Calculations on Nb3Mo13 (Amm2) (-1.6% biaxial strain in the (001) plane) with CHGNet 0.3.0 (machine-learned potential) yield a ΔE vs. the undeformed cell of 4.399 meV per atom and a direction-averaged in-plane stress σip (positive for tension) of -2.954 GPa.

Calculations on COSe (R3m) (+4.5% biaxial strain in the (10-10) plane) with LDA yield a ΔE vs. the undeformed cell of 5.612 meV per atom and a direction-averaged in-plane stress σip (positive for tension) of 0.963 GPa.

Calculations on BrCl₅Cs₂Ni (#107) (biaxially strained by +2.4% in the (001) plane) with PET-OMat-S (machine-learned potential) yield a ΔE vs. the undeformed cell of 1.866 meV per atom and a direction-averaged in-plane stress σip (positive for tension) of 0.379 GPa.

Calculations on Cu₂GaNi₃ (#65) (uniaxial strain ∥ [001]: +3%, transverse dimensions constant) with MACE-MPA-0 (machine-learned potential) yield a ΔE vs. the undeformed cell of 6.270 meV per atom and a tension-positive uniaxial stress of 5.559 GPa.

Calculations on AlGaIn₂Ni₁₂ (#139) (biaxially strained by -1.6% in the (001) plane) with PET-OMat-S (machine-learned potential) yield a ΔE vs. the undeformed cell of 3.508 meV per atom and a direction-averaged in-plane stress σip (positive for tension) of -3.003 GPa.

Calculations on Cd₃Hg₂Se₄Te (#44) (biaxially strained by +2% in the (100) plane) with SOGGA11 yield a ΔE vs. the undeformed cell of 4.343 meV per atom and a direction-averaged in-plane stress σip (positive for tension) of 1.227 GPa.

Calculations on BaCaO₆Ti₂ (#38) (biaxially strained by -3% in the (010) plane) with rigid-ion Morse (force field) (remark: doubtful) yield a ΔE vs. the undeformed cell of 25.79 meV per atom and a direction-averaged in-plane stress σip (positive for tension) of -11.89 GPa.

Calculations on La2YCu3O6 (C2/m) (+1.5% biaxial strain in the (001) plane) with GGA-PBEsol yield a ΔE vs. the undeformed cell of 2.357 meV per atom and a direction-averaged in-plane stress σip (positive for tension) of 1.609 GPa.

Calculations on TaFeGa5 (P4/mmm) (-2.25% biaxial strain in the (001) plane, other dimensions held) with PET-OMat-S (machine-learned potential) yield a ΔE vs. the undeformed cell of 13.23 meV per atom and a direction-averaged in-plane stress σip (positive for tension) of -6.358 GPa.

Calculations on cubic Laves phase Al₂Er (biaxially strained by +1.6% in the (001) plane) with SevenNet-0 (machine-learned potential) yield a ΔE vs. the undeformed cell of 3.722 meV per atom and a direction-averaged in-plane stress σip (positive for tension) of 1.846 GPa.

With SevenNet-0 (machine-learned potential), we obtain for Cs₂S₂Se (#36) (-1% [001] uniaxial strain) a ΔE vs. the undeformed cell of 0.121 meV per atom and a tension-positive uniaxial stress of -0.099 GPa.

With r²SCAN, we obtain for AuBr₆Cu (#148) (biaxially strained by -2% in the (0001) plane) a ΔE vs. the undeformed cell of 1.879 meV per atom and a direction-averaged in-plane stress σip (positive for tension) of -0.535 GPa.